Computed values

[binary-encounter-Bethe (BEB) theory on Hartree-Fock orbitals with an ωB97M-V threshold] gaseous Rh(Me-amd)(C2H4)2, name: (N,N'-dimethylacetamidinato)bis(ethylene)rhodium (remark: not checked against measurements): total ionization cross section at an incident electron energy of 8 eV = 0.162 Å², total ionization cross section at an incident electron energy of 10 eV = 0.883 Å²
[binary-encounter-Bethe (BEB) theory on G0W0 levels//ωB97X-D3(BJ)] gaseous SiMe, name: methylsilicon (remark: not checked against measurements): total ionization cross section at an incident electron energy of 8 eV = 0.192 Å², total ionization cross section at an incident electron energy of 10 eV = 0.710 Å², total ionization cross section at an incident electron energy of 12 eV = 1.46 Å², total ionization cross section at an incident electron energy of 15 eV = 2.43 Å², total ionization cross section at an incident electron energy of 20 eV = 4.29 Å², total ionization cross section at an incident electron energy of 30 eV = 6.43 Å²
[binary-encounter-Bethe (BEB) theory on Hartree-Fock orbitals with an ωB97M-V threshold] gaseous Ru(vtms)(CO)4, name: tetracarbonyl(vinyltrimethylsilane)ruthenium (remark: not checked against measurements): total ionization cross section at an incident electron energy of 8 eV = 0.00576 Å², total ionization cross section at an incident electron energy of 10 eV = 0.429 Å², total ionization cross section at an incident electron energy of 12 eV = 1.19 Å², total ionization cross section at an incident electron energy of 15 eV = 3.44 Å², total ionization cross section at an incident electron energy of 20 eV = 9.11 Å², total ionization cross section at an incident electron energy of 30 eV = 19.1 Å²
[binary-encounter-Bethe (BEB) theory on G0W0 levels//ωB97X-D3(BJ)] gaseous Pt(CO)2(PMe3), name: dicarbonyl(trimethylphosphine)platinum (remark: not checked against measurements): total ionization cross section at an incident electron energy of 8 eV = 0.0680 Å², total ionization cross section at an incident electron energy of 10 eV = 1.02 Å², total ionization cross section at an incident electron energy of 12 eV = 2.39 Å², total ionization cross section at an incident electron energy of 15 eV = 4.89 Å², total ionization cross section at an incident electron energy of 20 eV = 10.7 Å², total ionization cross section at an incident electron energy of 30 eV = 19.0 Å²